Calculated properties

With r2SCAN+rVV10, we obtain for a surface Ga atom (bonded to 3 As and S; 1.5 Å below the surface's top heavy atom; one of 8 alike) of GaAs(100)-(2×2), ending in As-S pairs a distance from Ga to its nearest bonded As neighbour of 2.41 Å, a maximum bond distance r$_{max}$(Ga–As) of 2.52 Å and a bond length d(Ga-S) of 2.44 Å.